Computed values

O-site N with added H close to the a-Al<sub>2</sub>O<sub>3</sub>/a-InGa<sub>3</sub>Zn<sub>2</sub>O<sub>8</sub> interface, a-InGa<sub>3</sub>Zn<sub>2</sub>O<sub>8</sub> side of interface 1, d = 0.2 Å by r²SCAN (remark: one site in one model; the glass itself may hold the carrier; the passivant doesn't stay bonded at the defect; includes a wider rearrangement of the stack; an unsure charge correction; the same calculation in HSE06 missed its lab check) → +4/0 trap level above the valence band edge of amorphous InGa<sub>3</sub>Zn<sub>2</sub>O<sub>8</sub> 0.87 eV
Hf-site Zn near the a-HfO<sub>2</sub>/a-InGa<sub>3</sub>Zn<sub>2</sub>O<sub>8</sub> interface, 6-coordinated site (all O) in amorphous HfO<sub>2</sub>, 2.5 Å away from interface 2 by TASK (remark: one site in one model; a metastable level in HSE06; the glass itself may hold the carrier; includes a wider rearrangement of the stack; involves a charge at which the stack's own anions bond to each other; the same calculation in HSE06 missed its lab check) → +2/+1 trap level above the valence band edge of amorphous InGa<sub>3</sub>Zn<sub>2</sub>O<sub>8</sub> 0.79 eV